* amorphous organosilicate dielectric (SiCOH) containing one -CH3 group per silicon atom (simulated as Si₂₂C₂₂O₃₃H₆₆), reaction Si-CH3 + H2 → Si-H + CH4 of one molecule with one Si-CH3 bond, one bond chosen for a low TS, 1.85 Å long, coordination 2 O + 2 C at the attacked Si and 3 H + 1 Si at the leaving C, angles to the bond at that C 111°, 111°, 113°: r2SCAN+rVV10 (remark: the glass is a bond-switching model) zero-point correction to the energy of the molecule beside the bond before it reacts (relative to the free gas and the empty glass) 0.04 eV, zero-point correction to the reaction energy (from the free gas and the empty glass, with the by-product removed to the gas) 0.19 eV